Calculated properties

Crystal, System, Functional, Remark, Intrinsic-atomic-orbital (IAO) charge of Si (ground state) [e]
Si(110) with an overlayer of SiO2, Si atom (bonded to 3 O at 1.60 to 1.64 Å and 1 Si at 2.42 Å; 1.2 Å from the defect's centre; 1.8 Å into the amorphous SiO2 from the interface) at an O vacancy (charge 0; 0.6 Å into the amorphous SiO2 from the interface) in a stack, hybrid DFT (HSE06), one small model of the interface, 1.48